First-principles data

amorphous indium-gallium oxide (1:5 In:Ga), Ga atom (with a share of the trapped electrons; neighbours O at 1.89, 1.90 and 1.93 Å; nearest metal Ga at 2.56 Å; 1.77 Å from the defect) at an O vacancy (charge 0; the missing O was bonded to 3 Ga; nearest metals Ga at 1.5 Å, Ga at 1.8 Å, Ga at 2.4 Å, Ga at 2.9 Å and In at 3.6 Å)
functional: HSE06 on r²SCAN geometries
remark: such values missed their lab check; a learned potential made the glass
gallium-71 quadrupolar coupling C_Q: -24.1 MHz
electric field gradient asymmetry parameter: 0.57